DFT results

r2SCAN ΔSCF run on zircon-type HfSiO4, Zn atom occupying a Hf lattice site, charge -2, atom: Hf with 8 O at 2.02 to 2.31 Å, 3.5 Å from the defect (remark: such values missed their lab check, which had only other elements; the frozen core may make Hf's shifts 10 to 20% too large) finished: Hf 4f binding energy shift with respect to the pristine bulk = -0.76 eV, Hf 4f initial-state CLS vs. defect-free bulk = -0.76 eV, final-state term of the Hf 4f CLS (referenced to the defect-free bulk) = 0.00 eV